Computed values

Q: What does DFT (r2SCAN) give for Hf2Cu4ZnAl (P-3m1)?
A: The per-atom electron population of the occupied Al(3p) states is 2.8 and the Al 3p-band center vs. E_F (occupied states) is -3.08 eV.

Task: estimate the DFT (r2SCAN) result for Au2InGe (R-3m, no. 166).
Answer: avg. Bader charge (Au) -0.65 e, avg. Bader charge (In) 0.80 e and avg. Bader charge (Ge) 0.50 e

Task: estimate the r2SCAN+rVV10 result for Y6AsTe3Se2 (C2/m, no. 12).
Answer: density of states at the Fermi level with spin-orbit coupling 0.36 per eV per atom

Task: estimate the DFT (r2SCAN) result for FeNi4Pt4 (I4/mmm).
Answer: real dielectric function ε_1(633 nm) -16 and ε_2 at 633 nm 28